abstraction RhH(CO)₄(g) + Cl(g) → Rh(CO)₄(g) + HCl(g) by transition-state theory with Eckart tunneling on PBE0-D3(BJ)//ωB97X-D3(BJ) (remark: not checked against measurements; in ωB97M-V at 300 °C it's limited by collisions, so only an upper bound; overstated, as the saddle lies below the reactants) -> log10 rate constant (cm3 molecule-1 s-1, 100 °C, high-P limit) -9.4, log10 rate constant (cm3 molecule-1 s-1, 200 °C, high-P limit) -9.3, log10 rate constant (cm3 molecule-1 s-1, 300 °C, high-P limit) -9.3, log10 rate constant (cm3 molecule-1 s-1, 400 °C, high-P limit) -9.3
cation-deficient rocksalt ZnO with 4.17% Ga and 2.08% compensating vacancies on the cation sublattice, fully relaxed Zn₄₅Ga₂O₄₈ supercell, one special quasi-random structure by HSE06 on r²SCAN+rVV10 geometries (remark: not checked against measurements) -> valence-band maximum relative to that of the wurtzite phase, aligned at the anions -0.13 eV, ΔEc relative to wurtzite (anion-aligned) 0.25 eV
H-decorated V_N near the interface of h-BN on 1L MoS₂, 1.8 Å into the h-BN from interface 1 by r²SCAN+rVV10 (remark: one site in one model; a metastable level in HSE06; includes a wider rearrangement of the stack; its depth differs with its charge; the same calculation in HSE06 missed its lab check) -> trap energy above the valence band of 1L MoS₂, +2/+1 transition 1.02 eV, trap energy above the valence band of 1L MoS₂, +1/0 transition 0.37 eV
amorphous SiO₂ slab bearing 4.1 OH per square nanometer of surface, band of the antisymmetric Si-O stretch of O bonded to C and Si (mixed with the O-C stretch of CH3 bonded to O; one mode per cell) at the reacting site after the step O-H* + Si(nPr)(OMe)3 → O-Si(OMe)3* + C3H8, supercell cross-section 1.5 nm² by rev-vdW-DF2 (remark: not checked against measurements; one small patch, and a learned potential made the glass; the product may have lower forms) -> out-of-plane IR intensity per cell 63 km/mol
gas-phase ligand exchange Ir(cod)Cp + Al(CH3)3 → Ir(CH3)(cod) + Al(CH3)2Cp, cod: 1,5-cyclooctadiene by r²SCAN-D4//ωB97X-D3(BJ) (remark: not checked against measurements) -> molar reaction enthalpy ΔrH at T = 298 K 157.4 kJ mol⁻¹
amorphous indium gallium oxide with an atomic In:Ga ratio of 3:1, O atom (bonded to 3 In and 1 Ga; 2.69 Å from the defect) at an O vacancy holding two H (charge +2; as one H on metal and a hydroxyl; the missing O was bonded to 3 In and 1 Ga; nearest metals In at 2.1 Å, Ga at 2.2 Å, In at 2.2 Å, In at 2.5 Å and In at 3.4 Å) by HSE06 on r²SCAN geometries (remark: such values missed their lab check; a learned potential made the glass) -> nuclear quadrupole coupling constant C_Q of ¹⁷O 1.93 MHz
tetragonal hafnium silicate (I4₁/amd), defect pair of the Hf vacancy and antisite Si on the Hf sublattice, charge -1, spin 1/2, about C1 symmetry, nucleus: Si with 4 O at 1.61 to 1.70 Å, 1.7 Å from the atom with the most spin by r²SCAN on HSE06 geometries (remark: the isotropic part lacks core polarization) -> isotropic part of the ²⁹Si hyperfine tensor 33.1 MHz, anisotropic part b of the silicon-29 hyperfine interaction (where A∥ = a + 2b) -0.88 MHz
hexagonal lanthanum oxide (P-3m1), substitutional Cr impurity at the La site, charge -1, spin 2, about C1 symmetry, nucleus: La with 7 O at 2.34 to 2.80 Å, 4.03 Å from the atom with the most spin by PBEsol on HSE06 geometries -> Voronoi spin population of the atom 0.009 electrons
clean InP(110) slab, band of the symmetric Hf-Cl stretch of Cl bonded to Hf and In (mixed with the Hf-P stretch of P bonded to Hf and three In; one mode per cell) at the reacting site after the step HfCl4 → HfCl3* + Cl*, supercell cross-section 1.5 nm² by rev-vdW-DF2 (remark: the product may have lower forms) -> harm. freq. 339 1/cm
(10-10)-oriented AlN surface, otherwise free of adsorbates, reaction In(CH3)2* + H* → InCH3* + CH4(g) (elimination from an adsorbed fragment; the group's CH3 leaves with the other site's H) at two bonded surface atoms (Al-H and N-In(CH3)2), slab area 1.23 nm² per cell by HSE06-D3(BJ)//r²SCAN+rVV10 (remark: its k-points omit Γ, so the gap may be too wide; the surface rearranged as it relaxed) -> calculated E_LUMO − E_HOMO of the thin slab before the step (surface states counted) 4.10 eV, E_HOMO − E_vac of the slab before the reaction step -6.29 eV, vacuum-referenced LUMO level of the slab prior to the reaction -2.19 eV
reaction Al(CH3CH(CH2)CH3)(dmap)* → Al(dmap)* + CH3CH(CH2)CH3* on Al/Cu-terminated θ-CuAl2(101), dmap: 1-dimethylamino-2-propoxide by optB88-vdW//rev-vdW-DF2 (remark: the same calculation in rev-vdW-DF2 missed its lab check) -> energy barrier for the surface reaction from the adsorbed initial state 0.97 eV
gas-phase insertion Pt(MeCp)(CH3)3 + SiHCl → Pt(SiHClCH3)(MeCp)(CH3)2 by PW6B95-D3(BJ)//ωB97X-D3(BJ) (remark: the same calculation in ωB97M-V missed its lab check on transition metals' reaction enthalpies) -> molar reaction enthalpy ΔrH at T = 298 K -334.0 kJ mol⁻¹
cyclo[CCCHCHCH]* → CCHCHCHC* on Ir(100) by harmonic transition-state theory on RPBE//rev-vdW-DF2 -> log10(kf/s⁻¹) at 200 °C 6.9, log10(kf/s⁻¹) at 300 °C 8.2, log10(kf/s⁻¹) at 400 °C 9.1, log10(k_rev/s⁻¹) at 300 °C 5.5
rutile GeO2 (P42/mnm), Ru on Ge's site by DFT-r2SCAN -> d_min(Ru–O), q = +2 1.88 Å, Ru displacement from the ideal lattice site, charge state +2 0.00 Å, d_min(Ru–O), q = 0 1.95 Å, Ru displacement from the ideal lattice site, charge state 0 0.00 Å, d_min(Ru–O), q = -1 1.98 Å, Ru displacement from the ideal lattice site, charge state -1 0.00 Å
3C-silicon carbide, defect pair of the Si vacancy and a substitutional P impurity at the Si site, 3C polytype, charge 0, spin 3/2, about Cs symmetry, nucleus: Si with 4 C at 1.83 to 1.92 Å, 4.91 Å from the atom with the most spin, mean of 2 alike by DFT-HSE06 -> Voronoi spin population of the atom 0.007 electrons, net s-electron spin within the atom's projector augmented-wave sphere -0.003 electrons, p-orbital spin population in the atom's PAW sphere -0.007 electrons, d-orbital spin population in the atom's PAW sphere 0.010 electrons
a-InGaZnO (In:Ga:Zn = 1:4:1), O atom (neighbours Ga at 1.84 Å (which has 4 O), Ga at 1.86 Å (4 O), Zn at 2.01 Å (4 O); 2.18 Å from the defect) at an O vacancy (charge +2; the missing O was bonded to 2 Ga and 1 Zn; nearest metals Ga at 2.0 Å, Ga at 2.3 Å, Ga at 2.6 Å, Zn at 2.7 Å and In at 3.4 Å) by LAK ΔSCF on r²SCAN geometries (remark: not checked against measurements; a learned potential made the glass; includes a lasting rearrangement of the glass; without the cell's charged background, about 0.2 eV higher per unit of positive charge) -> XPS chemical shift ΔEb of the O 1s level relative to its mean in the defect-free film 0.40 eV
outward migration of F at the γ-TiAl(110) surface with Al termination, indices of the four-atom cell, the most weakly bound atom of an adsorbed layer of 10.2 F atoms/nm² (7 per cell), with the others left on the surface, from its most stable site up to 2.15 Å deep to that on the surface by BEEF-vdW on rescaled rev-vdW-DF2 geometries (remark: not checked against measurements; metastable, as a structure with another adatom moved lies lower; a lower route may have been missed; not the effective barrier, as the route passes a lower minimum that would trap the atom) -> transition-state energy relative to the initial state, excluding zero-point energy 0.04 eV
zinc oxide, defect pair of interstitial Li and a substitutional Na impurity at the Zn site, charge 0, atom: Li with 3 O at 1.87 to 1.94 Å, 1 Na at 2.41 Å and 5 Zn at 2.43 to 2.52 Å, part of the defect by r²SCAN ΔSCF (remark: such values missed their lab check, which had only other elements) -> Li 1s core-level binding energy shift relative to substitutional Li on the Zn site in charge state -1 2.02 eV, initial-state component of the Li 1s XPS chemical shift, referenced to lithium substituting for zinc in the -1 charge state 2.42 eV, final-state screening term in ΔEB(Li 1s) relative to Li_Zn(q = -1) -0.40 eV
a-InGaZnO (In:Ga:Zn = 5:1:6), O atom (bonded to 3 In and 1 Zn; 3.53 Å from the defect) at an O vacancy with one H 2.7 Å away (charge -1; as H on metal; the missing O was bonded to 1 In, 1 Ga and 1 Zn; the metals nearest to the vacant site are Ga at 1.6 Å, Zn at 1.7 Å, In at 2.3 Å, Zn at 3.2 Å and Zn at 3.7 Å) by DFT-r2SCAN (remark: such values missed their lab check; a learned potential made the glass; it may ionize in a larger cell; metals trap two of the electrons, and in HSE06 such forms are almost never as stable as charge +1) -> nuclear quadrupole coupling constant C_Q of ¹⁷O 3.07 MHz, EFG asymmetry parameter η 0.75
SiO2 on the polar faces of GaN, O atom (bonded to 2 Si at 1.63 Å with an angle of 139°; 2.1 Å from the defect's centre; 4.7 Å into the amorphous SiO2 from the interface at the N face (000-1) of GaN) at an O vacancy (charge 0; 4.1 Å into the amorphous SiO2 from the interface at the N face (000-1) of GaN) in a stack by PBEsol ΔSCF on HSE06 geometries (remark: atoms' shifts narrowly missed their lab check; one small model of the interface) -> O 1s chemical shift from the average binding energy in the bulk-like region of the amorphous SiO₂ in the absence of the defect -0.23 eV, initial-state O 1s CLS vs. the mean line of the defect-free a-SiO₂ interior 0.07 eV, ΔBE(O 1s), final-state component, w.r.t. avg. BE inside defect-free a-SiO₂ -0.30 eV
monoclinic hafnium oxide, defect pair of a substitutional Ti impurity at the Hf site and a substitutional Si impurity at the Hf site, charge -1, spin 1/2, about C1 symmetry, nucleus: O with 1 Si at 1.65 Å, 1 Ti at 2.02 Å and 1 Hf at 2.08 Å, 2.02 Å from the atom with the most spin by DFT-HSE06 -> isotropic part of the ¹⁷O hyperfine tensor 2.71 MHz, uniaxial hyperfine constant b of the oxygen-17 nucleus (A∥ = a + 2b) -1.17 MHz, quadrupolar coupling constant χ of oxygen-17 2.03 MHz, EFG asymmetry parameter η 0.61, Voronoi spin population of the atom 0.007 electrons, p-orbital spin population in the atom's PAW sphere -0.003 electrons
nitrogen on the oxygen site with added hydrogen near the interface of a-HfO₂ on a-In₃GaZn₂O₈, at a depth of 0.5 Å in amorphous In₃GaZn₂O₈ from interface 1 by DFT-HSE06 (remark: one site in one model; a metastable level; the glass itself may hold the carrier; the passivant doesn't stay bonded at the defect; includes a wider rearrangement of the stack; this method missed its lab check) -> (+6/+5) charge transition level above the a-In₃GaZn₂O₈ VBM 1.82 eV
cubic yttrium oxide (Ia-3), substitutional Co impurity at the Y site, charge +2, spin 3, on the Y site with 6 O at a mean 2.28 Å, about C1 symmetry, nucleus: Co with 4 O at 1.83 to 1.85 Å, part of the defect and with the most spin by DFT-HSE06 (remark: not checked against measurements; a lower, rearranged state exists; the sign means little, as η is near 1) -> cobalt-59 electric quadrupole coupling constant eQV_zz/h 38.1 MHz, EFG asymmetry parameter η 0.98
amorphous indium gallium oxide with an atomic In:Ga ratio of 1:5, Ga atom (bonded to 4 O; to 5 O without the defect; 2.24 Å from the defect) at an O vacancy holding one H (charge -1; as H on metal; the missing O was bonded to 1 In and 2 Ga; nearest metals Ga at 1.6 Å, In at 1.7 Å, Ga at 2.2 Å, Ga at 3.3 Å and In at 3.4 Å) by DFT-r2SCAN (remark: not checked against measurements; a learned potential made the glass; metals trap two of the electrons, and in HSE06 such forms are almost never as stable as charge +1; includes a lasting rearrangement of the glass; without the cell's charged background, about 0.2 eV higher per unit of positive charge; with the core hole its sign may differ) -> initial-state Ga 1s core-level binding energy shift relative to the Ga average in the defect-free film 0.62 eV, change in the atom's initial-state Ga 1s binding energy on introducing the defect 0.47 eV
fluorinated In₂O₃(111) surface of the bixbyite phase at a F coverage of 3.4 nm⁻², ligand transfer F* + Al(CH3)3 → CH3* + AlF(CH3)2, which hands CH3 to a top In atom (originally bonded to 3 O and 3 F; already with 2 CH3 in place of as many F; already 2.7 Å from its original site), 1.78 nm^2 surface supercell by r²SCAN+rVV10 -> difference in zero-point vibrational energy between the transition state and the separated reactants 0.00 eV
substitutional Al on Si sites at the (103)[010] symmetric tilt grain boundary of C11b-MoSi₂, one impurity atom per 0.99 nm² by RPBE (remark: not checked against measurements) -> min E_seg vs. substitutional solute in bulk MoSi₂ (E_seg < 0: segregation favored) -0.36 eV
an intermediate of the gas-phase silylation Ir(EtCp)(CO)2 + SiH4 → Ir(SiH3)(CO)2 + EtCpH, singlet, whose only reacting bonds are the old Ir-C and the new Ir-Si; EtCpH: 1-ethylcyclopentadiene by ωB97X-D3(BJ) -> H-C bond distance (bond that forms during the reaction) 2.60 Å, H–C Mayer BO (bond made in the reaction) 0.00
adsorbate-free Pd(111) surface, ordered monolayer of the thiol C12H26S (R-SH → RS* + ½ H2, R = dodecyl), packing density 4.36 molecules/nm², 2 per supercell by rev-vdW-DF2 (remark: r2SCAN+rVV10's magnetism here may be an artefact) -> n(gauche) for the tail bonds 0 per cell, average number of molecule–surface bonds 2.5 per molecule, bond length ⟨r(S_mol–Pd_surf)⟩ 2.39 Å
Si–N bond cleavage in Si(NH₂)₂(OH)-NHSiH₃ (silicon nitride cluster model) via acid hydrolysis with aqueous H₃O⁺, with 6 extra explicit water molecules and 1 M etchant, via an associative route by r²SCAN-D4/SMD//B3LYP-D4 (remark: this method missed its lab check) -> ΔG of the reactant complex vs. separated reactants (25 °C) -22.1 kJ mol⁻¹, Gibbs free energy change at 25 °C from the separated reactants to transition state 1 (Si-O bond-forming step) -0.1 kJ mol⁻¹, G(first intermediate, adduct) − G(separated reactants) at 25 °C -27.7 kJ mol⁻¹, G(TS2, 2 H transfers) − G(separated reactants) at 25 °C -22.0 kJ mol⁻¹, G(INT2, adduct) − G(separated reactants) at 25 °C -26.9 kJ mol⁻¹, Gibbs free energy of the third intermediate (adduct) relative to the separated reactants at 25 °C -76.6 kJ mol⁻¹
Ni3Si (Pm-3m), Re on Ni's site, rich limits set by the pure elements or spontaneous vacancies, ignoring other compounds by RPBE on r²SCAN geometries (remark: not checked against measurements) -> heat of solution of bulk rhenium at the Ni-rich limit 1.50 eV, heat of solution of bulk rhenium at the Si-rich limit 0.93 eV
β-Ga2O3 (C2/m), Hf on Ga's site next to Li on Ga's site, charge -1, on the Ga site with 6 O at 1.94 to 2.07 Å, atom: O with 1 Ga at 1.81 Å, 1 Hf at 1.94 Å and 1 Li at 2.13 Å, 1.9 Å from the defect by DFT-r2SCAN -> QTAIM atomic charge of O in the ground state -1.28 e, defect-induced change in the Bader charge on oxygen 0.02 e
tetragonal Ru₂Al₃ (I4/mmm), substitutional Na impurity at the Ru site by DFT-r2SCAN -> net Bader charge of sodium 0.72 e, magnetic moment on the Na atom 0 μB, Ω_rel 9.0 Å^3, closest Na-Al contact 2.72 Å, closest Na-Ru contact 2.79 Å